Computed values

neutral Be atom interacting with a neutral Zr atom in vacuum, lowest electronic state found, relative to the separate atoms by scalar-relativistic Hartree-Fock (remark: not checked against measurements) => interaction energy at a separation of 0.8 Å 90.08 eV, interaction energy at a separation of 0.9 Å 57.61 eV, interaction energy at a separation of 1 Å 36.89 eV, interaction energy at a separation of 1.1 Å 23.94 eV, interaction energy at a separation of 1.2 Å 16.01 eV, interaction energy at a separation of 1.3 Å 11.16 eV
neutral Ne atom interacting with a neutral Cr atom in vacuum, lowest electronic state found, relative to the separate atoms by scalar-relativistic CCSD(T) (remark: not checked against measurements) => interaction energy at a separation of 0.9 Å 70.94 eV, interaction energy at a separation of 1 Å 47.76 eV, interaction energy at a separation of 1.1 Å 30.48 eV, interaction energy at a separation of 1.2 Å 19.17 eV, interaction energy at a separation of 1.3 Å 12.02 eV, interaction energy at a separation of 1.4 Å 7.610 eV
neutral Nb atom interacting with a neutral Ru atom in vacuum, lowest electronic state found, relative to the separate atoms by scalar-relativistic ωB97M-V (remark: not checked against measurements) => interaction energy at a separation of 1.3 Å 33.07 eV, interaction energy at a separation of 1.4 Å 16.91 eV, interaction energy at a separation of 1.5 Å 7.191 eV, interaction energy at a separation of 1.6 Å 1.399 eV, interaction energy at a separation of 1.8 Å -3.334 eV, interaction energy at a separation of 2 Å -3.827 eV
an isolated pair of neutral C and Xe atoms, lowest electronic state found, relative to the separate atoms by scalar-relativistic ωB97M-V (remark: not checked against measurements) => interaction energy at a separation of 1.6 Å 4.991 eV, interaction energy at a separation of 1.8 Å 1.962 eV, interaction energy at a separation of 2 Å 0.703 eV, interaction energy at a separation of 2.2 Å 0.178 eV, interaction energy at a separation of 2.4 Å -0.028 eV